| compound | symmetry | theory | result |
|---|---|---|---|
| C26H14F4I2N6 | P-1 | r²SCAN+rVV10 | elastic stiffness constant C<sub>11</sub> 27.0 GPa; elastic stiffness constant C<sub>12</sub> 7.8 GPa; elastic stiffness constant C<sub>13</sub> 10.9 GPa; elastic stiffness constant C<sub>22</sub> 18.1 GPa; elastic stiffness constant C<sub>23</sub> 10.4 GPa; elastic stiffness constant C<sub>33</sub> 15.2 GPa |
| Na<sub>2</sub>NpVO<sub>6</sub> | No. 12 | DFT-r2SCAN | effective mass of electrons 2.10 mₑ |
| Ba<sub>2</sub>CaAu<sub>2</sub> | No. 127 | DFT-r2SCAN | minimum Ca–Au interatomic distance 3.30 Å; minimum Ba–Au interatomic distance 3.32 Å |
| AgZnAl<sub>2</sub> | No. 166 | DFT-r2SCAN | ε<sub>2</sub>^inter(0.5 eV) 157; ε<sub>2</sub>^inter(0.75 eV) 93; ε<sub>2</sub>^inter(1 eV) 50; ε<sub>2</sub>^inter(1.25 eV) 36; ε<sub>2</sub>^inter(1.5 eV) 27; ε<sub>2</sub>^inter(2 eV) 25 |
| KPb(CO<sub>3</sub>)<sub>2</sub> | No. 15 | DFT-r2SCAN | ⟨q<sub>Bader</sub>⟩(K) 0.89 e; ⟨q<sub>Bader</sub>⟩(Pb) 1.76 e; ⟨q<sub>Bader</sub>⟩(C) 2.36 e; ⟨q<sub>Bader</sub>⟩(O) -1.23 e |
| AgMnTe2 | R-3m | DFT-r2SCAN | total DOS at the Fermi energy calculated with SOC 0.30 per eV per atom |
| TiIrSe<sub>4</sub> | No. 12 | r²SCAN+rVV10 | orbital-resolved DOS at E<sub>F</sub> for Ti 3d (eV⁻¹ per Ti atom) 0.15; orbital-resolved DOS at E<sub>F</sub> for Ir 5d (eV⁻¹ per Ir atom) 0.79; orbital-resolved DOS at E<sub>F</sub> for Se 4p (eV⁻¹ per Se atom) 0.45 |
| HfNbGe | No. 62 | DFT-r2SCAN | unscreened Drude ħω_p 3.15 eV; minimum principal-axis bare plasma energy ħω_p,min 2.62 eV; energy of the lowest-lying plasmon 19.27 eV; α<sub>s</sub> (opaque sample) 46 %; visible light transmittance of a 10 nm film 23 %; energy width ΔE of the hyperbolic window 0.00 eV |
| La<sub>4</sub>Ni<sub>13</sub>C<sub>4</sub> | No. 65 | DFT-r2SCAN | average Bader volume per La atom 19.3 Å³; average Bader volume per Ni atom 13.0 Å³; average Bader volume per C atom 9.7 Å³ |
| KSrSb | No. 129 | r²SCAN+rVV10 | average volume per atom 43.2 Å³/atom |
| SmPt3B | No. 99 | DFT-r2SCAN | bulk modulus 191 GPa |
| o-YMO | - | r²SCAN+U | Pugh's ratio B/G 2.20; longitudinal sound velocity v<sub>L</sub> 7.03 km s⁻¹; transverse elastic wave velocity v<sub>t</sub> 3.74 km s⁻¹; Debye-averaged speed of sound 4.18 km s⁻¹; θ<sub>Debye</sub> 553 K; theoretical minimum κ<sub>L</sub> 1.6 W/m-K |
| CeIrSi<sub>2</sub> | No. 63 | DFT-r2SCAN | lightness in the CIE L*a*b* color space 78; a* 0.00; b* (CIELAB color) 11; CIELAB chroma 11 |
| Y7PdBr12 | R-3 | r²SCAN+rVV10 | in-plane (ab) hole effective mass 6.4 mₑ; m*<sub>h</sub>,∥c 2.3 mₑ |
| Co3CrSe4 | P-43m | DFT-HSE06 | calculated E<sub>g</sub> (direct) 0.79 eV |
| Sr<sub>8</sub>AuSb<sub>5</sub> | No. 82 | r²SCAN+rVV10 | occupation n_5d per Au atom 9.9; barycentre of the filled part of the Au 5d band referenced to the valence band edge E<sub>v</sub> -4.03 eV; occupation n_5s per Sb atom 1.8; barycentre of the filled part of the Sb 5s band referenced to the valence band edge E<sub>v</sub> -8.00 eV; occupation n_5p per Sb atom 4.9; barycentre of the filled part of the Sb 5p band referenced to the valence band edge E<sub>v</sub> -1.10 eV |